CoZnAs in P4/nmm / r²SCAN / occupation n_3d per Co atom 8.0 / Co 3d-band center vs. E$_{F}$ (occupied states) -1.89 eV / occupation n_3d per Zn atom 10 / Zn 3d-band center vs. E$_{F}$ (occupied states) -7.65 eV / occupation n_4s per As atom 1.7 / As 4s-band center vs. E$_{F}$ (occupied states) -12.02 eV
Mg8Rh2Au in C2/m / r²SCAN / occupation n_4d per Rh atom 9.0 / Rh 4d-band center vs. E$_{F}$ (occupied states) -2.11 eV / occupation n_5d per Au atom 9.8 / Au 5d-band center vs. E$_{F}$ (occupied states) -5.06 eV
Co$_{6}$NiPd in C2/m / r²SCAN / occupation n_3d per Co atom 7.7 / Co 3d-band center vs. E$_{F}$ (occupied states) -2.92 eV / occupation n_3d per Ni atom 8.8 / Ni 3d-band center vs. E$_{F}$ (occupied states) -2.31 eV / occupation n_4d per Pd atom 9.3 / Pd 4d-band center vs. E$_{F}$ (occupied states) -3.94 eV
La$_{2}$YBi$_{2}$ in P4/mbm / r²SCAN+rVV10 / occupation n_5d per La atom 2.2 / La 5d-band center vs. E$_{F}$ (occupied states) -2.05 eV / occupation n_4f per La atom 0.1 / La 4f-band center vs. E$_{F}$ (occupied states) -1.68 eV / occupation n_4d per Y atom 1.8 / Y 4d-band center vs. E$_{F}$ (occupied states) -1.68 eV